First-principles data

formula  space group  system  theory  result
TiS2  I4_1/amd  manganese-for-titanium substitution, 1 in 8  PBEsol+DMFT  largest local d moment surviving at long times in the paramagnet 3.073 Bohr magnetons; maximum equal-time d-shell moment 3.321 Bohr magnetons
CrHf2N3  I4/mmm  -  PBEsol+DMFT  largest local d moment surviving at long times in the paramagnet 2.753 Bohr magnetons; maximum equal-time d-shell moment 3.100 Bohr magnetons
Ir3Cr  P6_3/mmc  -  PBEsol+DMFT  largest local d moment surviving at long times in the paramagnet 0.458 Bohr magnetons; maximum equal-time d-shell moment 2.100 Bohr magnetons; quasiparticle mass enhancement 1.252
TaRuFeAl  F-43m  neutral Al-on-Fe antisite, 32-atom cell  PBEsol+DMFT  largest local d moment surviving at long times in the paramagnet 0.265 Bohr magnetons; maximum equal-time d-shell moment 1.667 Bohr magnetons
SnCo  -  (10-10)-oriented film, about 10 Å thick, with Si for the outermost Sn  PBEsol+DMFT  largest local d moment surviving at long times in the paramagnet 0.395 Bohr magnetons; maximum equal-time d-shell moment 1.408 Bohr magnetons; quasiparticle mass enhancement 1.869
V3SrO8  C2/m  (100) facet, 12.9 Å film  PBEsol+DMFT  largest local d moment surviving at long times in the paramagnet 0.959 Bohr magnetons; maximum equal-time d-shell moment 1.632 Bohr magnetons
RuCr3V3Mn  Pmmm  -  PBEsol+DMFT  largest local d moment surviving at long times in the paramagnet 0.303 Bohr magnetons; maximum equal-time d-shell moment 2.014 Bohr magnetons; quasiparticle mass enhancement 1.285
Pd7Te  Fm-3m  -  PBEsol+DMFT  largest local d moment surviving at long times in the paramagnet 0.095 Bohr magnetons; maximum equal-time d-shell moment 0.668 Bohr magnetons
NiCo3  P6_3/mmc  (10-10) facet, 8.5 Å film  PBEsol+DMFT  largest local d moment surviving at long times in the paramagnet 1.248 Bohr magnetons; maximum equal-time d-shell moment 1.755 Bohr magnetons; quasiparticle mass enhancement 2.729
Ir3NiB3  R-3  neutral Ni vacancy, 28-atom cell  PBEsol+DMFT  largest local d moment surviving at long times in the paramagnet 0.079 Bohr magnetons; maximum equal-time d-shell moment 1.052 Bohr magnetons
stannite InMn2CuSe4  -  -  PBEsol+DMFT  largest local d moment surviving at long times in the paramagnet 4.791 Bohr magnetons; maximum equal-time d-shell moment 4.813 Bohr magnetons
NiRuSrO6  P312  -  PBEsol+DMFT  largest local d moment surviving at long times in the paramagnet 1.388 Bohr magnetons; maximum equal-time d-shell moment 2.069 Bohr magnetons
Rh2Mg2Sr  P4/mbm  (100) facet, 3.9 Å film  PBEsol+DMFT  largest local d moment surviving at long times in the paramagnet 0.048 Bohr magnetons; maximum equal-time d-shell moment 0.891 Bohr magnetons; quasiparticle mass enhancement 1.075
CoMnBaP2  I-4m2  (100) facet, 3.8 Å film  PBEsol+DMFT  largest local d moment surviving at long times in the paramagnet 3.581 Bohr magnetons; maximum equal-time d-shell moment 3.723 Bohr magnetons
hexagonal ZnS  -  niobium-for-zinc substitution, 1 in 18  PBEsol+DMFT  largest local d moment surviving at long times in the paramagnet 2.593 Bohr magnetons; maximum equal-time d-shell moment 2.797 Bohr magnetons
NiBa2O4  I4/mmm  potassium-for-barium substitution, 25% K  PBEsol+DMFT  largest local d moment surviving at long times in the paramagnet 0.374 Bohr magnetons; maximum equal-time d-shell moment 1.329 Bohr magnetons